- ZrInAl (space group I41/amd, tetragonal): r²SCAN mean atomic volume 19.9 Å³ per atom
- Sr2AgIn8 (space group P4/mmm, tetragonal): r²SCAN mean atomic volume 27.0 Å³ per atom
- Sc4Rh7Sn6 (space group Im-3m): r²SCAN mean atomic volume 18.2 Å³ per atom
- CaLa2Ga (space group Cmcm): r²SCAN mean atomic volume 34.0 Å³ per atom